formula  symmetry  method  C33 [GPa]  C44 [GPa]  Poisson's ratio (Voigt–Reuss–Hill average)  aggregate compressional wave velocity V_P [km/s]  polycrystalline shear wave velocity [km/s]  elastic Debye temperature θ_D [K]
Cu2InGaO4  P-3m1  PBEsol  413.8  23.29  0.363  5.676  2.632  382.8